Formula & Space group & Case & Theory & Result \\
\hline
orthorhombic Li3ScTiV3Co5Ge5 & Imm2 & - & HSE06 & computed minimum direct band gap 1.50 eV \\
orthorhombic Mn2Pd5Sn (010) & Pbam & - & r2SCAN & workfunction 4.67 eV \\
orthorhombic TiSnO4 & Cmm2 & - & r2SCAN & static dielectric constant ε0 28.5 \\
monoclinic nickel bromate (Ni(BrO3)2) & P2_1 & - & harmonic phonons (r2SCAN+U, with PBEsol+U's Born charges) & minimum Γ-point optical phonon frequency using r2SCAN with a Hubbard U correction (imaginary modes negative) 47 cm^-1; ω_max(Γ) (r2SCAN+U, no LO-TO splitting) 844 cm^-1; minimum phonon frequency over cell-doubling q-points calculated with r2SCAN+U (negative values indicate imaginary modes) 36 cm^-1; largest imaginary phonon frequency (r2SCAN+U, reported as negative, 0 if none) 0 cm^-1; highest r2SCAN+U phonon frequency 855 cm^-1; average phonon frequency (r2SCAN+U) 356 cm^-1 \\
cubic Ba2HfNbO6 & Fm-3m & - & r2SCAN & crystallographic density Dx 7.53 g/cm³; ΔE vs. competing phases 34 meV per atom; E_coh per atom 6.74 eV atom⁻¹; D(EF) 0.24 per eV per atom \\
FeCo6Si3 & P21/m & - & r2SCAN & maximum on-site magnetic moment 3.14 μ_B; saturation magnetic polarisation Js 1.10 T; unsigned degree of spin polarisation at EF 49 %; energy by which FM order is favored over the best competing order 38 meV per magnetic atom \\
tetragonal CuZn2GaS4 & I-42m & temperature: 300 & r2SCAN & lattice thermal conductivity κL in the c direction at 300 K from the phonon BTE with the r2SCAN functional 15.86 W/m-K \\
monoclinic Sc2SnS5 & C2/m & - & r2SCAN & formation enthalpy -1.52 eV atom⁻¹ \\